First-principles data

| formula | space group | theory | result |
|---|---|---|---|
| Sc₂SbAs | No. 166 | PBEsol | frequency of the lowest Γ-point optical mode (negative values denote imaginary frequencies) 140.7 cm^-1 |
| Fe₆CoNi₃ | No. 99 | SevenNet-l3i5 (machine-learned potential) | frequency of the lowest Γ-point optical mode (negative values denote imaginary frequencies) 65.06 cm^-1 |
| IrCo₄Ag₃ | No. 156 | PET-OMat-S (machine-learned potential) | frequency of the lowest Γ-point optical mode (negative values denote imaginary frequencies) 29.76 cm^-1 |
| Rb₂SCl₄ | No. 139 | MACE-MPA-0+D3(BJ) (machine-learned potential) | frequency of the lowest Γ-point optical mode (negative values denote imaginary frequencies) 37.24 cm^-1 |
| ScP | No. 194 | PET-OMat-S (machine-learned potential) | frequency of the lowest Γ-point optical mode (negative values denote imaginary frequencies) 149.6 cm^-1 |
| YBiC₃N₆ | No. 8 | PET-OMAD-S (machine-learned potential) | frequency of the lowest Γ-point optical mode (negative values denote imaginary frequencies) 78.01 cm^-1 |
| TiTa₃C₃Si | No. 160 | MACE-MPA-0 (machine-learned potential) | frequency of the lowest Γ-point optical mode (negative values denote imaginary frequencies) 49.66 cm^-1 |
| Ga₂SeS | No. 160 | r2SCAN+D3(BJ) | frequency of the lowest Γ-point optical mode (negative values denote imaginary frequencies) 75.64 cm^-1 |
| In₄Ga₂P₃As₃ | No. 156 | PET-OMAD-S (machine-learned potential) | frequency of the lowest Γ-point optical mode (negative values denote imaginary frequencies) 30.04 cm^-1 |
| B₂S₃ | No. 152 | PBEsol | frequency of the lowest Γ-point optical mode (negative values denote imaginary frequencies) 60.24 cm^-1; average high-frequency dielectric constant 6.662; directionally averaged long-wavelength refractive index 2.581; linear birefringence (e-ray index minus o-ray index) -0.100 |
| Ag3GaTe4 | I-42m | PBEsol | frequency of the lowest Γ-point optical mode (negative values denote imaginary frequencies) 36.85 cm^-1 |
| MgNiC₂O₆ | No. 148 | PBEsol | frequency of the lowest Γ-point optical mode (negative values denote imaginary frequencies) 217.2 cm^-1 |